First-principles data

crystal	symmetry	theory	result
orthorhombic ZnMn₃Fe₂O₈	Imm2	r2SCAN+U	ρ_calc 5.08 g/cm^3; energy relative to competing phases 29 meV/atom
tetragonal CuNiS₂	P4₂/mmc	DFT (r2SCAN)	volume per atom 16.3 Å3/atom